With ωB97M-V//ωB97X-D3(BJ), we obtain for the gas-phase dissociation WO(OMe)2⁻ → WO(OMe)⁻ + OCH3 (remark: not checked against measurements; a ground state's spin is unsure) a dissociation energy at 0 K of 3.89 eV.
Calculations on the gas-phase dissociation InBr3(NCMe)⁻ (in loosely held pieces) → InBr3⁻ + MeCN (NCMe: acetonitrile) with ωB97M-V//ωB97X-D3(BJ) (remark: not checked against measurements) yield a dissociation energy at 0 K of 0.48 eV.